amorphous In-Ga oxide (In:Ga = 1:1), Ga atom (bonded to 4 O; 3.23 Å from the defect) at an O vacancy (charge 0; the missing O was bonded to 2 In and 1 Ga; nearest metals Ga at 1.5 Å, In at 1.7 Å, In at 2.7 Å, Ga at 3.1 Å and Ga at 3.2 Å); LAK on r2SCAN geometries (remark: such values missed their lab check; a learned potential made the glass); ⁷¹Ga quadrupole coupling C_Q (eQV_zz/h): 20.3 MHz
Ca2InN in Cmcm, r2SCAN structure, axes a < c < b; LAK; specific Sharvin conductance, (001) plane: 0.190 ×10¹⁵ S/m²; specific Sharvin conductance, (100) plane: 0.312 ×10¹⁵ S/m²; specific Sharvin conductance, (010) plane: 0.0300 ×10¹⁵ S/m²; specific Sharvin conductance, (110) plane: 0.308 ×10¹⁵ S/m²; specific Sharvin conductance, (101) plane: 0.294 ×10¹⁵ S/m²; specific Sharvin conductance, (011) plane: 0.187 ×10¹⁵ S/m²
TiB2 in P6/mmm, Co migration by the interstitial mechanism; r2SCAN; QTAIM charge of Co in the ground-state configuration: -0.39 e; magnetic moment of the cobalt atom in the minimum-energy configuration: 0.0 μ_B; ΔV_rel (ground state): 15.5 Å^3; minimum Co-Ti distance in the ground state: 1.89 Å; minimum Co-B distance in the ground state: 1.90 Å
amorphous HfO2 with 6.7 OH per 100 Å² of surface, reaction C6H13S* → C6H12 + S* + H* at a full inhibitor layer of hexanethiol (bound by HexSH + OH* → C6H13S* + H2O; 4.2 per nm²), slab cell with a surface area of 1.19 nm²; r2SCAN+rVV10 (remark: one patch of a glass that a learned potential made); H–O separation at the saddle point for the bond that forms: 1.19 Å; dTS(S–C) of the bond cleaved in the reaction: 2.40 Å; dTS(C–H) of the bond cleaved in the reaction: 1.49 Å; minimum possible magnitude of the transition state's imaginary frequency: 1179 1/cm
gaseous (2,4-dimethylpentadienyl)(ethylcyclopentadienyl)ruthenium (Ru(EtCp)(dmpd)), C atom (bonded to 2 H and 2 C), free molecule; r2SCAN on r2SCAN+rVV10 geometries; initial-state Bader charge of C (no core hole): 0.06 e; final-state Bader charge of C, including the core-hole charge: -1.10 e
gaseous C7H8NO (SMILES COc1ccc([NH])cc1); ωB97M-V//ωB97X-D3(BJ) (remark: not checked against measurements); adiabatic electron affinity EA_ad: 1.33 eV
InAs, Y on the In site (YIn), charge q = 0, n_def = 1×10²⁰ cm⁻³; HSE06 (partly with r2SCAN force constants) + T-matrix and Boltzmann transport (remark: the same calculation in r2SCAN missed its lab check); defect contribution to the mean phonon scattering rate at 0.5 THz: 0.21 ns⁻¹; defect contribution to the mean phonon scattering rate at 1 THz: 7.2 ns⁻¹; defect contribution to the mean phonon scattering rate at 1.5 THz: 59 ns⁻¹; defect contribution to the mean phonon scattering rate at 2 THz: 24 ns⁻¹
fluorinated In2O3(111) surface of the bixbyite phase at a F coverage of 3.4 nm⁻², reaction In(NMe2)* + F* + Ga(NMe2)3(g) → In(NMe2)2* + GaF(NMe2)2(g) at a top In atom (originally bonded to 3 O and 3 F), A = 1.78 nm² per surface cell; ωB97M-V//r2SCAN+rVV10 (remark: not checked against measurements; a state may be metastable); reaction energy for uptake of the ligand: 0.42 eV
alpha-quartz SiO2 in P3221, Mg on Si's site next to P on Si's site, charge 0, spin 1/2, about C1 symmetry, nucleus: Si with 4 O at 1.58 to 1.64 Å, 4.02 Å from the atom with the most spin; PBEsol on HSE06 geometries (remark: HSE06, which gave the structure, may spread the hole too far); Voronoi atomic spin population ρ: 0.001 electrons
gaseous MoMeCl2, name: dichloro(methyl)molybdenum; r2SCAN-D4//ωB97X-D3(BJ) (remark: not checked against measurements); vertical ionisation energy (VIE): 8.36 eV; adiabatic ionisation potential (AIP): 8.20 eV; electron affinity (vertical): 1.32 eV; adiabatic electron affinity EA_ad: 1.99 eV; vertical detachment energy (VDE) of the anion: 2.54 eV
polar orthorhombic (Pca21) HfO2 with Sr on 3.12% of the cation sites and compensating vacancies on 1.56% of the O sites, ε = 0% (biaxial), (001) film, Hf31SrO63 SQS supercell, uniform P reversal, spacer and polar layers trading places; LDA (remark: not checked against measurements); polarization reversal barrier: 70.8 meV per formula unit; energy difference between the reversed and initial states at fixed dopant positions: 23.2 meV per formula unit; spontaneous polarisation along c, taken as half the switched charge: 52.4 μC/cm²
a-InGaZnO4 model prepared by cooling at 270 K/ps, In atom (bonded to 6 O; 3.59 Å from the defect) at an O vacancy (charge +2; the missing O was bonded to 1 In, 1 Ga and 2 Zn; nearest metals Zn at 1.6 Å, In at 2.3 Å, Zn at 2.3 Å, Ga at 2.7 Å and In at 3.4 Å); r2SCAN (remark: such values missed their lab check, which had only other elements; a learned potential made the glass); ¹¹⁵In quadrupolar coupling constant C_Q: 165 MHz; quadrupolar asymmetry parameter ηQ: 0.82